* Co₆TiZnC₂ (#123): DFT (r2SCAN) energy of formation -0.02 eV per atom
* WHfO₅ (#31): RPBE volume 14.9 Å³ per atom
* NbHfSr₂O₆ (#123), at 9 GPa: SCAN density of states within about 0.2 eV of the Fermi level 0.210 states/eV per atom
* LiTlI₂ (#123): DFT (PBEsol) theoretical smallest direct gap 1.847 eV
* ordered CdTe₀.₂₅S₀.₇₅ (#215): DFT (r2SCAN) (remark: without LO-TO splitting) top optical phonon 265 cm⁻¹
* W₃NbS₇Se (#6): GFN1-xTB (tight binding) volume 17.0 Å³ per atom
* ordered Sn₀.₅Ge₀.₅Se, 2D slab, ε_biax = +2.4% in plane: DFT (LDA) electron affinity 4.18 eV
* MnAl2Pb3 (R-3c): DFT (PBE) largest spin moment on one atom 4.030 μB